r2SCAN run on amorphous InGaZnO4 of low density (5.53 g/cm³), O atom (bonded to 1 In and 2 Ga; 2.76 Å from the defect) (the lower in coupling of 2 such) at an O vacancy holding two H (charge +2; as one H on metal and a hydroxyl; the missing O was bonded to 2 In, 1 Ga and 1 Zn; nearest metals Ga at 1.7 Å, Zn at 2.0 Å, In at 2.6 Å, In at 2.9 Å and Ga at 3.1 Å) (remark: such values missed their lab check; a learned potential made the glass) finished: nuclear quadrupole coupling constant C_Q of ¹⁷O = 5.62 MHz, quadrupolar asymmetry = 0.58
r2SCAN run on amorphous 1:1:4 indium-gallium-zinc oxide, O atom (bonded to 1 Ga and 2 Zn at 1.82 to 1.94 Å), defect-free quenched configuration #4 (remark: such values missed their lab check; a learned potential made the glass) finished: nuclear quadrupole coupling constant C_Q of ¹⁷O = 5.49 MHz, quadrupolar asymmetry = 0.70
r2SCAN run on amorphous 5:1:6 indium-gallium-zinc oxide, O atom (bonded to 1 In and 2 Zn; 3.63 Å from the defect) at an O vacancy holding one H (charge -1; as H on metal; the missing O was bonded to 4 In; nearest metals In at 1.7 Å, In at 2.2 Å, In at 2.3 Å, In at 2.6 Å and In at 3.7 Å) (remark: such values missed their lab check; a learned potential made the glass; it may ionize in a larger cell; metals trap two of the electrons, and in HSE06 such forms are almost never as stable as charge +1) finished: nuclear quadrupole coupling constant C_Q of ¹⁷O = 2.91 MHz, quadrupolar asymmetry = 0.86
r2SCAN run on amorphous In-Zn oxide (In:Zn = 1:3), O atom (bonded to 1 In and 3 Zn at 1.97 to 2.14 Å), defect-free, quenched sample 3 (remark: such values missed their lab check; a learned potential made the glass) finished: nuclear quadrupole coupling constant C_Q of ¹⁷O = -2.20 MHz, quadrupolar asymmetry = 0.57
r2SCAN run on amorphous 2:1:1 indium-gallium-zinc oxide, O atom (bonded to 1 In and 2 Ga; 3.08 Å from the defect) at an O vacancy (charge 0; the missing O was bonded to 2 In and 2 Zn; nearest metals In at 1.3 Å, In at 1.8 Å, Zn at 2.3 Å, Zn at 2.7 Å and Ga at 3.5 Å) (remark: such values missed their lab check; a learned potential made the glass; includes a lasting rearrangement of the glass) finished: nuclear quadrupole coupling constant C_Q of ¹⁷O = 4.73 MHz, quadrupolar asymmetry = 0.25